Q: What does DFT (r2SCAN) give for rhombohedral Li2SrP2O7 in R32?
A: The V/N is 14.2 Å3/atom.

Task: estimate the DFT (r2SCAN) result for Fr4NpF10 in I4/m.
Answer: V/N 24.8 Å3/atom

Q: What does DFT (r2SCAN) give for orthorhombic Y4ZnGe3 in Pmm2?
A: The V/N is 23.1 Å3/atom.

Q: What does DFT (r2SCAN) give for monoclinic Y6SiSe2S3 in C2/m?
A: The V/N is 22.8 Å3/atom.

Task: estimate the r2SCAN+rVV10 result for C9H9F3N2O3S in P21.
Answer: V/N 9.7 Å3/atom

Q: What does r2SCAN+rVV10 give for cubic Cs2AgYBr6 in Fm-3m?
A: The V/N is 34.7 Å3/atom.

Task: estimate the DFT (r2SCAN) result for trigonal GdYCF2 in P3m1.
Answer: V/N 15.1 Å3/atom

Q: What does DFT (r2SCAN) give for orthorhombic NiPd2As2 in Ibam?
A: The V/N is 15.3 Å3/atom.

Q: What does r2SCAN+U give for monoclinic Li4FeSnO6 in C2?
A: The V/N is 9.2 Å3/atom.

Q: What does DFT (r2SCAN) give for tetragonal BaFeNiP2 in I-4m2?
A: The V/N is 18.6 Å3/atom.

Q: What does r2SCAN+rVV10 give for C9H27Ge4 in R-3?
A: The V/N is 9.8 Å3/atom.

Q: What does r2SCAN+rVV10 give for monoclinic C9H6BrClS in P21/c?
A: The V/N is 12.2 Å3/atom.